Simulation summary

With r²SCAN+rVV10, we obtain for Ba2TiSe3S (Immm) a sunlight absorbed by an opaque piece of 66 %, a daylight through a 10 nm film of 44 %, a width of hyperbolic range of 0.00 eV and a mean interband ε2 from 800 to 2500 nm of 4.1. Calculations on YbLu2Po4 (P2/m) with r²SCAN+rVV10 yield a sunlight absorbed by an opaque piece of 68 %, a daylight through a 10 nm film of 47 %, a width of hyperbolic range of 0.00 eV and a mean interband ε2 from 800 to 2500 nm of 2.5.